Computed values

Task: estimate the DFT (PBEsol) result for a substitutional Pb impurity at the Ag site (next to 5 Ag and 7 Au) in Au₇Ag₅ [C2/m] (1-in-15 replacement).
Answer: density of states N(E) averaged over approximately E_F ± 0.4 eV 0.275 states/eV per atom

Task: estimate the r2SCAN meta-GGA result for Sb substituting for Si (site 3 of 3) in Nb2Si3C5 [P3m1] (8.33% Sb).
Answer: length of lattice vector a 3.194 Å, c 13.75 Å, avg. dopant–NN distance (4 neighbors) 2.095 Å and relative change in volume per atom 2.031 %

Task: estimate the HSE06 hybrid DFT result for RhAsP [P2₁/c].
Answer: calculated band-gap energy 0.90 eV

Task: estimate the DFT (PBEsol) result for a neutral Al vacancy (site 5 of 5) in InGa2Al5N8 [P3m1] (64-atom cell) (remark: doubtful: the moment doesn't fit the electron count, so bands are partly filled on this k-mesh).
Answer: calculated widest band gap in the vicinity of the Fermi level 1.031 eV and calculated electronic gap between occupied and empty levels 0.000 eV

Task: estimate the r2SCAN meta-GGA result for CuAlTiS₄ [Imma].
Answer: density of states N(E) averaged over approximately E_F ± 0.4 eV 0.153 states/eV per atom

Q: What does DFT (PBEsol) give for a substitutional C impurity at the S site in Hf₂S (dihafnium sulfide) [P6₃/mmc] (1-in-8 replacement)?
A: The substitutional energy is 2.66 eV.

Q: What does HSE06 hybrid DFT give for a substitutional P impurity at the O site in fluorite-type americium dioxide (1-in-16 replacement) (remark: doubtful: it includes the strain energy of another functional's geometry)?
A: The substitutional energy is 6.57 eV.

Q: What does HSE06 hybrid DFT give for a substitutional Br impurity at the O site (site 2 of 4) in SiO₂ (silicon dioxide) [Cc] (1-in-24 replacement)?
A: The avg. dopant–NN distance (2 neighbors) is 2.457 Å and the relative change in volume per atom is 3.372 %.